DFT results

Formula & Symmetry & Case & Theory & Remark & Substitution energy [eV] \\
\hline
AlMnF$_{5}$ & Cmcm & Li-for-Mn substitution, 1 in 6 & r2SCAN & - & 0.3 \\
ZrCuNaS$_{3}$ & Cmcm & Ag-for-Cu substitution, 1 in 6 & MS1 & doubtful: it includes the strain energy of another functional's geometry & 0.9 \\
SbAsS$_{3}$ & Pnma & Cl-for-S substitution (2-fold site), 1 in 24 & LDA & doubtful: it includes the strain energy of another functional's geometry & 0.6 \\
In$_{2}$CaTe$_{4}$ & Cccm & Bi-for-Te substitution (site 2 of 2), 1 in 16 & r2SCAN & - & 1.7 \\
Ag$_{2}$SrS$_{2}$ & Fddd & Na-for-Sr substitution, 1 in 6 & OFR2 & doubtful: it includes the strain energy of another functional's geometry & 3.3 \\
AlNiTa$_{4}$ & P4/mcc & Sn-for-Al substitution, 1 in 4 & PET-OMAD-S (machine-learned potential) & - & 0.8 \\
TaCr2 & Fd-3m & Sc substituting for Ta, 1 in 8 & PBEsol & - & 0.4 \\
Ca$_{5}$Sb$_{3}$ & P6$_{3}$/mcm & Pb-for-Sb substitution, 1 in 12 & LDA & - & 1.0 \\